Calculations on the (010) surface of Au3In4Sb2 [Immm] (9.4 Å film) with mBEEF yield a work function of 4.6 eV.
Calculations on a neutral Sr vacancy in Cu1 Pd4 Si3 Sr2 [P-4m2, tetragonal] (30-atom supercell) with PBEsol yield a density of states within about 0.4 eV of the Fermi level of 0.510 states/eV per atom.
With r2SCAN, we obtain for a neutral Si vacancy (next to 1 Si, 5 Ta and 3 Zr) in Si4 Ta3 Zr2 [P2₁/c, monoclinic] (36-atom supercell) a mean outward shift of the defect site's first shell of neighbours of -0.026 Å and a largest shift of a host atom of 0.134 Å.
With r2SCAN+rVV10, we obtain for a Ni substitutional on Au in Au2 Cu1 [I4/mmm, tetragonal] (1 of 18 replaced) a substitution energy of 0.4 eV.
Calculations on a (001) slab of alpha-cristobalite germania (10.8 Å thick layer) with HSE06 yield an ionization potential of 9.2 eV.
Calculations on a (0001) slab of Ba1 Pb3 (thickness ~14 Å, Sb replacing the outermost Pb atoms) with r2SCAN+rVV10 yield a density of states within about 0.2 eV of the Fermi level of 0.577 states/eV per atom.
With r2SCAN+rVV10, we obtain for a neutral Zn-on-Mg antisite (site 2 of 2) in Mg2Cd2Zn3O7 [R3m] (42-atom cell, from the pure elements) a formation energy of 2.4 eV.
Calculations on a (100) slab of Ge3 Si1 Ti1 W1 [C2, monoclinic] (4.2 Å thick layer) with HSE06 yield a density of states within about 0.2 eV of the Fermi level of 0.408 states/eV per atom.
With PBEsol, we obtain for a neutral Zr vacancy (13-fold site) in Hf3 O1 Zr1 [P1, triclinic] (30-atom cell, μ_i = μ_i(pure element)) a formation energy of 2.9 eV.
Calculations on a (101) slab of In2 La3 Zn1 [P4/mmm, tetragonal] (10.8 Å thick layer) with HSE06 yield a computed band gap of 0.0 eV.
Calculations on the neutral Pt self-interstitial in Mg1 Pt2 Sc2 [P4/mbm, tetragonal] (30-atom cell, μ_i = μ_i(pure element)) with SevenNet-l3i5 (machine-learned potential) yield a formation energy of -0.3 eV.
Calculations on Ta substituting for Ti in Ti2MoBi [P4/mmm] (1 in 16) with PBEsol yield a density of states within about 0.4 eV of the Fermi level of 0.767 states/eV per atom.
With PBEsol, we obtain for a (110) slab of Al5 Co2 Ir2 Ni1 [P2/m, monoclinic] (5.3 Å thick layer) a work function of 4.5 eV.
With r2SCAN+D3(BJ), we obtain for an ultrathin sheet of Mo1 Te4 W1 [Pmn2₁, orthorhombic] (1L) a work function of 4.6 eV.
Calculations on a (101) slab of La3 Sr1 Zn2 [P4/mmm, tetragonal] (14.5 Å thick layer) with r2SCAN yield a surface energy of 0.8 J/m².
Calculations on a Pb substitutional on Sn in a sheet of Pt2 Se6 Sn1 (1 of 4 replaced) with HSE06 yield a substitution energy of 1.1 eV.
Calculations on Ti6 Zn7 [R-3m, rhombohedral] with r2SCAN (remark: doubtful) yield a formation energy of -0.3 eV per atom.
Calculations on a Co substitutional on vanadium in N2 V1 Zr1 [I4₁/amd, tetragonal] (1 of 8 replaced) with MACE-MPA-0 (machine-learned potential) (remark: not the ground state) yield a substitution energy of 2.0 eV.
With rigid-ion Morse (force field), we obtain for Sn2SiGeO8 [I-4m2] a shear modulus (Hill average) of 74.44 GPa, a Young's modulus (Hill average) of 199.5 GPa, an elastic constant C11 of 349.4 GPa, an elastic constant C12 of 175.5 GPa, an elastic constant C13 of 128.0 GPa and an elastic constant C33 of 319.6 GPa.
Calculations on a (11-20) slab of As1 In4 P3 [P3m1, trigonal] (4.2 Å thick layer) with HSE06 yield a computed smallest direct gap of 2.654 eV.
Calculations on a (101) slab of Au1 Ga1 Se2 [P4₂/m, tetragonal] (13.2 Å thick layer) with LDA (remark: doubtful: it includes the strain energy of another functional's geometry) yield a surface energy of 0.3 J/m².
With r2SCAN+SOC, we obtain for a S substitutional on N (site 1 of 4) in Al2 As1 In1 N2 [Cm, monoclinic] (1 of 12 replaced) (remark: doubtful: it includes the strain energy of another functional's geometry) a substitution energy of -0.2 eV.
In the lab, undoped PbSe (NaCl type, Fm-3m) shows a band gap of 0.26 eV (at L). Calculations on a Lu substitutional on Pb in B1 lead selenide (12.5% Lu-doped) with optB86b-vdW yield a computed widest gap near the Fermi level of 0.640 eV and a computed gap between filled and empty levels of 0.000 eV.
Calculations on the (110) surface of Hf2Pt2GaBi [I-42d] (6.7 Å film) with MS1 yield a work function of 4.1 eV.
With SG4, we obtain for the (110) surface of Ac2Cu2O5 [C2/m] (7.8 Å film) a computed smallest direct gap of 0.702 eV.
With r2SCAN, we obtain for a neutral Ag vacancy in a sheet of Ag1 Br1 Cl1 (36-atom supercell) (remark: doubtful) a work function of 6.6 eV.
With PBEsol, we obtain for neutral antisite La on the In sublattice (12-fold site) in Co1 In5 La1 [P4/mmm, tetragonal] (28-atom cell, μ_i = μ_i(pure element)) a formation energy of 1.1 eV.
Calculations on In1 Ni3 [P6₃/mmc, hexagonal] with TPSS yield a density of states within about 0.4 eV of the Fermi level of 1.051 states/eV per atom, a spin polarisation near the Fermi level of -25.81 % and a largest spin moment on one atom of 0.213 μB.
Calculations on a (100) slab of Co1 Hf1 Si2 Zr1 [I-4m2, tetragonal] (5.7 Å thick layer) with HSE06 yield a computed band gap of 0.0 eV.
Calculations on Nb substituting for Te in PdTe2O5 [C2/c] (1 in 8) with SevenNet-0 (machine-learned potential) yield a substitution energy of -4.4 eV.
Calculations on a (110) slab of Eu1 In4 (thickness: approx. 9 Å) with r2SCAN yield a density of states within about 0.2 eV of the Fermi level of 0.477 states/eV per atom, a spin polarisation near the Fermi level of 22.34 % and a largest spin moment on one atom of 7.003 μB.
Calculations on a (010) slab of Al3 Cu1 Ru2 [Cmmm, orthorhombic] (12.5 Å thick layer) with MACE-MPA-0 (machine-learned potential) yield a surface energy of 1.9 J/m².